First-principles data

methylated a-SiO2 (SiOCH model) with 2.8 Si-CH3 and 1.4 OH per nm², tricarbonyl(trimethylenemethane)ruthenium adsorbed on a full inhibitor layer of (dimethylamino)dimethyl(3,3,3-trifluoropropyl)silane (bound by SiMe2(C2H4CF3)(NMe2) + H* → SiC5H10F3* + C2H7N; 0.7 per nm²), 1.45 nm² supercell, gas pressure 10 Pa by transition-state theory on optB88-vdW//r2SCAN+rVV10 (remark: not checked against measurements; one patch of a glass that a learned potential made; the slab may have a lower form; with estimated vibrations) → log10 of the equilibrium fractional coverage by the intact molecule at 250 °C, ignoring reactions -7.0